DFT results

When TiNb5 (space group Cmmm) is calculated with HSE, the calculated band-gap energy is 0.00 eV. We ran HSE on Cu2In2STe3 (space group C2, #5) and found that its calculated band-gap energy is 1.03 eV. We ran TASK on HfSnPtS2Se4 (space group Cm) and found that its calculated band-gap energy is 1.33 eV. When a (100)-oriented AuPd4Sn surface (space group C2/m, #12) (4.2 Å thick layer) is calculated with PBEsol+DMFT, the calculated band-gap energy is 0.00 eV. We ran GGA-PBEsol on Br3ClCsH2Rb (space group C2, #5) and found that its calculated band-gap energy is 4.36 eV. We ran HSE12s on CoRhW (space group Imm2, #44) and found that its calculated band-gap energy is 0.00 eV. We ran HSE on a (010)-oriented AlO3Sc surface (space group P2_1/m, #11) (11.3 Å thick layer) and found that its calculated band-gap energy is 4.96 eV. We ran HSE on a (010)-oriented InIr surface (space group C2/m, #12) (6.7 Å thick layer) and found that its calculated band-gap energy is 0.00 eV. We ran LDA on the (110) surface of cubic BAs (space group F-43m) (11.8 Å film) (remark: doubtful: the gap is so narrow that the bands may be crossed or inverted) and found that its calculated band-gap energy is 0.12 eV. In the lab, BAs (cubic, F-43m) shows a band gap of 2.1 eV (single crystal, (110) face, approximate, interior of cleaved surface, p-type, possible tip-induced band bending, scanning tunnelling spectroscopy). We ran HSE on PtScZn (space group P-62m, #189) and found that its calculated band-gap energy is 0.00 eV. We ran HSE12s on a (010)-oriented Mo6NbW3 surface (space group P2_1/m, #11) (6.7 Å thick layer) and found that its calculated band-gap energy is 0.00 eV. When Rb6TaNbSe6Te2 (space group Cm) is calculated with mTASK, the calculated band-gap energy is 2.82 eV. When Se3V2 (space group P-1, #2) is calculated with PBEsol+DMFT (remark: not the ground state), the calculated band-gap energy is 0.00 eV. We ran HSE on a (010)-oriented As3BiSe6 surface (space group P2_1/m, #11) (7.7 Å thick layer) and found that its calculated band-gap energy is 1.16 eV. When a (110)-oriented Fe5Ni2PdPt2 surface (space group P4/mmm, #123) (5.6 Å thick layer) is calculated with HSE, the calculated band-gap energy is 0.00 eV. When a (100)-oriented Al2ScSi surface (space group I-4m2, #119) (7.7 Å thick layer) is calculated with HSE, the calculated band-gap energy is 0.00 eV. We ran HSE06+D3 on a nanosheet of MgTe (space group R-3m, #166) (2L) and found that its calculated band-gap energy is 3.37 eV. Experiment gives bulk MgTe (phase not stated) a band gap of 3.49 eV. We ran r²SCAN on AuCaPb2 (space group P4/nmm, #129) and found that its calculated band-gap energy is 0.00 eV. When SSe3Sr4 (space group Cmmm, #65) is calculated with HSEsol, the calculated band-gap energy is 3.03 eV. When a thin (001)-oriented layer of O4WZn (thickness ≈ 8 Å, indexed as {101} in the underlying tetragonal cell) is calculated with GW (G0W0 from r²SCAN), the calculated band-gap energy is 4.35 eV. When the (110) surface of BaCu4P2 (space group C2/m) (3.8 Å film) is calculated with HSE, the calculated band-gap energy is 0.00 eV. We ran HSE on a (100)-oriented MoRu6 surface (space group C2/m, #12) (8.4 Å thick layer) and found that its calculated band-gap energy is 0.00 eV. We ran GGA-PBEsol on a (0001)-oriented AuPt2Sr4 surface (space group R-3m, #166) (8.5 Å thick layer) and found that its calculated band-gap energy is 0.00 eV. When a (001)-oriented Ni4P2Sr surface (space group P4_2/mnm, #136) (5.2 Å thick layer) is calculated with vdW-DF-cx, the calculated band-gap energy is 0.00 eV. We ran MVS on a (010)-oriented Rh5Sn surface (space group C2/m, #12) (5.8 Å thick layer) and found that its calculated band-gap energy is 0.00 eV. When a (10-11)-oriented Al2BaO8Ti2 surface (space group P-3, #147) (8.2 Å thick layer) is calculated with r²SCAN, the calculated band-gap energy is 4.72 eV. When FeCo2Ni4 (space group Cm) is calculated with GGA-PBEsol, the calculated band-gap energy is 0.00 eV. We ran HISS on InS2Sc4Se (space group P2/m, #10) and found that its calculated band-gap energy is 0.00 eV. When a (010)-oriented O3PbTi surface (space group C2/m, #12) (3.8 Å thick layer) is calculated with GGA-PBEsol, the calculated band-gap energy is 2.91 eV. When a (10-10)-oriented Ge2Ni6Si surface (space group P-62m, #189) (5.6 Å thick layer) is calculated with HSE, the calculated band-gap energy is 0.00 eV. When a (100)-oriented MoO4Sr surface (space group Cmcm, #63) (7.6 Å thick layer) is calculated with HSE12, the calculated band-gap energy is 6.29 eV. When a (100)-oriented CaPPt3 surface (space group I4mm, #107) (6.0 Å thick layer) is calculated with HSEsol+SOC, the calculated band-gap energy is 0.00 eV. Experimentally, bulk CaPPt3 (antiperovskite-based tetragonal, P4/nmm) has a band gap of 0 eV (a metal, no gap).